DFT results

formula; space group; system; theory; remark; result
ZnIrP2; R3m; -; PET-OMat-S (machine-learned potential); -; "C11 125.0 GPa; C12 110.8 GPa; C13 74.62 GPa; C33 119.1 GPa; C44 -0.54 GPa"
TaAlN; P4/nmm; -; PET-OMAD-S (machine-learned potential); -; "C11 395.7 GPa; C12 150.6 GPa; C13 71.19 GPa; C33 201.8 GPa; C44 -16.02 GPa"
Sr3SiS; P3m1; -; MACE-MPA-0 (machine-learned potential); -; "C11 33.25 GPa; C12 34.04 GPa; C13 1.37 GPa; C33 29.18 GPa; C44 -34.69 GPa"
MnFePtNi; P4mm; -; MACE-MPA-0 (machine-learned potential); not the ground state; "C11 152.1 GPa; C12 211.1 GPa; C13 157.5 GPa; C33 190.4 GPa; C44 95.75 GPa"
FePt; Pm-3m; -; PET-OMat-S (machine-learned potential); not the ground state; "C11 72.15 GPa; C12 236.0 GPa; C44 98.32 GPa"
SnO; F-43m; -; PBEsol; doubtful: the cell is unstable against strain in DFT; "C11 66.81 GPa; C12 66.05 GPa; C44 -38.35 GPa"
ZrSiO4; F-43m; on the lattice of GeSiO4; MACE-MPA-0+D3(BJ) (machine-learned potential); -; "C11 196.2 GPa; C12 247.0 GPa; C44 -128.4 GPa"
CuInCr2Se6; R3; -; SevenNet-0 (machine-learned potential); doubtful: it relaxed to a cell whose proportions differ from the given one's by over 8%; "C11 71.26 GPa; C12 39.85 GPa; C13 17.26 GPa; C33 25.14 GPa; C44 -5.01 GPa"
HfSi5C6; P3m1; -; PBEsol; doubtful: the cell is unstable against strain in DFT; "C11 404.5 GPa; C12 112.5 GPa; C13 79.92 GPa; C33 469.4 GPa; C44 -2178 GPa"
Nb3Si; Pm-3m; -; vdW-DF-C09; doubtful: the cell is unstable against strain in DFT; "C11 119.6 GPa; C12 222.6 GPa; C44 78.39 GPa"
NiSi; Pm-3m; on the lattice of NiAl; SevenNet-l3i5 (machine-learned potential); -; "C11 106.4 GPa; C12 137.4 GPa; C44 24.56 GPa"
Sm2CuS4; I4/mmm; -; PET-OMat-S (machine-learned potential); -; "C11 159.4 GPa; C12 42.54 GPa; C13 53.78 GPa; C33 142.2 GPa; C44 -14.77 GPa"
PdAg2Sn; Fm-3m; -; PET-OMat-S (machine-learned potential); -; "C11 79.24 GPa; C12 98.27 GPa; C44 49.21 GPa"
InGaBN3; P3m1; -; PET-OMAD-S (machine-learned potential); -; "C11 98.94 GPa; C12 271.3 GPa; C13 124.7 GPa; C33 446.8 GPa; C44 50.30 GPa"
YPS4; I-4; lattice fixed to that of InPS4; PBE; -; "C11 30.86 GPa; C12 16.99 GPa; C13 15.46 GPa; C33 9.01 GPa; C44 3.23 GPa"
HfZr2TiSe8; P-42m; -; MACE-MPA-0 (machine-learned potential); -; "C11 128.8 GPa; C12 56.43 GPa; C13 57.27 GPa; C33 124.2 GPa; C44 -46.69 GPa"